With r²SCAN, we obtain for BaN₃Zr₂ (Immm, orthorhombic) an average interband contribution to Im(ε) in the 800–2500 nm range of 5.5. With r²SCAN, we obtain for GaGeIr₂Mn₂Ti₂ (P4̄m2, tetragonal) an average interband contribution to Im(ε) in the 800–2500 nm range of 31. Calculations on AgBa₄Mg₃ (P4/mmm, tetragonal) with r²SCAN yield an average interband contribution to Im(ε) in the 800–2500 nm range of 18. With r²SCAN, we obtain for Ga₂PdPt (P2₁, monoclinic) an average interband contribution to Im(ε) in the 800–2500 nm range of 29. With r²SCAN, we obtain for MgAu4Zn3 (P4/mmm) an average interband contribution to Im(ε) in the 800–2500 nm range of 19. Calculations on ScHf2Pt2 (P4/mbm) with r²SCAN yield an average interband contribution to Im(ε) in the 800–2500 nm range of 42. With r²SCAN, we obtain for AuNiS₂ (P6₃/mmc, hexagonal) an average interband contribution to Im(ε) in the 800–2500 nm range of 14. Calculations on InRh₄VZn₂ (P4/mmm, tetragonal) with r²SCAN yield an average interband contribution to Im(ε) in the 800–2500 nm range of 29. With r²SCAN, we obtain for Hf₂N₃Sc₂ (C2/m, monoclinic) an average interband contribution to Im(ε) in the 800–2500 nm range of 24. With r²SCAN, we obtain for GaNi₂Ti (P6₃/mmc, hexagonal) an average interband contribution to Im(ε) in the 800–2500 nm range of 21. With r²SCAN, we obtain for Am2ON (R-3m) an average interband contribution to Im(ε) in the 800–2500 nm range of 8.4. With r²SCAN, we obtain for Ag₂Au₉Mg (P4/mmm, tetragonal) an average interband contribution to Im(ε) in the 800–2500 nm range of 20.